Compound, Space group, System, Method, Remark, Result
reaction Rh(hfac)(CO)2(g) + 1/4 CH3OH(g) → Rh(s) + Hhfac(g) + 9/4 CO(g), -, "Hhfac: hexafluoroacetylacetone (enol), hfac: hexafluoroacetylacetonate", CCSD(T) with measured sublimation enthalpies, -, ΔH(298 K) of reaction 0.75 eV
monoclinic HfO2, P21/c, "S on O's site next to a vacancy of Hf, charge -1, spin 1/2, on the O site with 3 Hf at a mean 2.08 Å, about C1 symmetry, nucleus: Hf with 7 O at 1.98 to 2.24 Å, 3.82 Å from the atom with the most spin", PBEsol on HSE06 geometries, this charge is never the stable one; the isotropic part lacks core polarization, ¹⁷⁷Hf isotropic hyperfine parameter a_iso -2.57 MHz; ¹⁷⁷Hf anisotropic hyperfine parameter b (A∥ = a + 2b) 0.84 MHz